Computed values

crystal  symmetry  case  theory  remark  relaxation volume at charge -3, Fermi level at the top of the valence band [Å3]  relaxation volume ΔV_rel of the -3 charge state, Fermi energy at the conduction band edge [Å3]  strain derivative of the defect formation energy, dE_f/dε, for biaxial tension in the (001) plane, q = -3, EF at the VBM [meV/%]  strain derivative of the defect formation energy for uniaxial stress along [100] (tensile strain positive), charge state -3, EF at the VBM, minimum over defect orientations [meV/%]  strain coefficient of the formation energy (tension positive) for uniaxial loading along [100] with free lateral relaxation, most positive over orientations, charge -3, Fermi level at EV [meV/%]
beta-trisilicon tetranitride  P6₃/m, hexagonal  Si vacancy complexed with an O-on-N substitution, minimum-energy configuration at every charge state  r2SCAN meta-GGA  not checked against measurements  4.2  -2.7  -49  -74  45